r2SCAN predicts that InKO2 (space group R-3m) has a pressure coefficient of the mean refractive index of -1.50 10⁻³ per GPa, a maximum stress-optic coefficient of 4.6 per TPa and a maximum acousto-optic figure of merit M_2 for longitudinal waves of 1.60 10⁻¹⁵ s³/kg.